Calculated properties

formula; case; functional; remark; result
C2H2* + O* -> CHC* + OH* on Mo (110); -; RPBE//rev-vdW-DF2; not checked against measurements; reaction energy E_rxn, non-interacting separate adsorbates 1.12 eV
CoSi2(111) surface reaction Si3H8* → SiH3SiH2SiH2* + H* (Si-terminated slab, 16.1 at./nm² of preadsorbed Si); lateral cell area: 1.12 nm²; optB88-vdW//rev-vdW-DF2; not checked against measurements; reaction energy E_rxn, non-interacting separate adsorbates -0.92 eV
CHCHC(CHC)CHCH* + O* -> CHCHC(CHC)CHC* + OH* on Co (0001); -; rev-vdW-DF2; not checked against measurements; reaction energy E_rxn, non-interacting separate adsorbates 0.30 eV
Si(100)-(2×1), with one OH and one H on each dimer, and every OH on the same side of the row; "reaction O-H* + O-SiH2Cl* → (O)2SiH2* + HCl (later ligand exchange; following O-H* + SiH2Cl2 → O-SiH2Cl* + HCl; the grafted Si is bonded to one O of the surface), 1.18 nm² cell"; r2SCAN+rVV10; not checked against measurements; "overall reaction energy, products separated 0.54 eV; ΔE_r to the adsorbed product state, prior to desorption 0.27 eV; ΔE_des of the gaseous product 0.28 eV"
amorphous SiO2 with 4.1 OH/nm²; reaction RuCpEt(CO)2 → Ru(C5H5)Et(CO)* + CO (RuCpEt(CO)2 = dicarbonyl(cyclopentadienyl)(ethyl)ruthenium), slab cell with a surface area of 1.45 nm²; rev-vdW-DF2//r2SCAN+rVV10; "not checked against measurements; one patch of a glass that a learned potential made; the slab has a lower form"; "reaction energy before product desorption, relative to the separated reactants 1.24 eV; reaction energy from the separated reactants to the separated products 1.49 eV; overall reaction energy, separated reactants to separated products (annealed surface) 1.39 eV; gaseous product desorption energy 0.25 eV"
CH3O* dissociation to CH3* + O* on the Al3Sc(111) surface exposing both Al and Sc; -; rev-vdW-DF2; not checked against measurements; reaction energy E_rxn, non-interacting separate adsorbates -1.33 eV
otherwise clean Si(001)-2×1, with one Ge atom just under the site; reaction Cl* + H* → HCl(g) (recombinative desorption) at the two atoms of one dimer (Si-Cl and Si-H), 2.36 nm² cell; HSE06-D3(BJ)//r2SCAN+rVV10; not checked against measurements; "overall reaction energy, products separated 2.85 eV; ΔE_r to the adsorbed product state, prior to desorption 2.78 eV; ΔE_des of the gaseous product 0.07 eV"
the reaction dmap* → CH3N(CH3)CH2C(CH3)O* + H* on Cu(111); dmap: 1-dimethylamino-2-propoxide; r2SCAN+rVV10//rev-vdW-DF2; not checked against measurements; reaction energy E_rxn, non-interacting separate adsorbates 0.82 eV
reaction dmpd* + O* → CH3C(CH2)CHC(CH2)CH2* + OH* on Ru(10-15); dmpd: 2,4-dimethylpentadienyl; r2SCAN+rVV10//rev-vdW-DF2; not checked against measurements; reaction energy E_rxn, non-interacting separate adsorbates 0.27 eV
the reaction Ir(CH3C(O)CC(CH3)O)* → Ir* + CH3C(O)CC(CH3)O* on Ir(211); -; optB88-vdW//rev-vdW-DF2; this method puts whole depositions too far uphill; reaction energy E_rxn, non-interacting separate adsorbates -0.30 eV
reaction N2* → 2 N* on Co/Si-terminated CoSi(100) precovered with 15.4 Si per nm²; lateral cell area: 1.17 nm²; r2SCAN+rVV10//rev-vdW-DF2; "not checked against measurements; the surface itself rearranges; the slab's lower magnetic state isn't used"; reaction energy E_rxn, non-interacting separate adsorbates -3.11 eV
clean TiN(100); "reaction [C4H9S]* + Ru(C6H6)(chd) → [C4H9S]Ru(C6H6)* + chd (Ru(C6H6)(chd) = (benzene)(1,3-cyclohexadiene)ruthenium) at a full inhibitor layer of butanethiol (bound by BuSH → C4H9S* + ½ H2; 5.6 per nm²), less one molecule per cell,, slab cell with a surface area of 1.78 nm²"; optB88-vdW//r2SCAN+rVV10; "not checked against measurements; the reference layer relaxed to a lower form"; reaction energy from the separated reactants to the separated products 2.26 eV
hydroxylated (111) surface of bixbyite-type Y2O3, bearing 3.1 bridging OH groups per square nanometre; reaction O-H* + HfCl4 → O-HfCl3* + HCl (first ligand exchange), lateral cell area of 1.94 nm²; HSE06-D3(BJ)//r2SCAN+rVV10; "not checked against measurements; other bonds change too"; "reaction energy from separated reactants to separated products -1.88 eV; reaction energy from separated reactants to adsorbed products, before desorption -2.32 eV; ΔE_des of the gaseous product 0.44 eV"
reaction TiBr* → Ti* + Br* on Si-terminated C54-TiSi2(111) precovered with 8.8 Si per nm²; lateral cell area: 1.36 nm²; RPBE//rev-vdW-DF2; this method puts whole depositions too far uphill; reaction energy E_rxn, non-interacting separate adsorbates 0.82 eV
H-transfer step from adsorbed CCHCHC to the W(110) surface, CCHCHC* → CCHCC* + H*; -; r2SCAN+rVV10//rev-vdW-DF2; not checked against measurements; reaction energy E_rxn, non-interacting separate adsorbates -0.11 eV
amorphous TiO2 with 4.1 OH per nm²; "reaction [C4H9S]* + HfCl4 → Cl* + [C4H9S]HfCl3 at a full inhibitor layer of butanethiol (bound by BuSH + OH* → C4H9S* + H2O; 2.7 per nm²), 1.46 nm² cell"; HSE06-D3(BJ)//r2SCAN+rVV10; "not checked against measurements; one patch of a glass that a learned potential made"; reaction energy from the separated reactants to the separated products 0.61 eV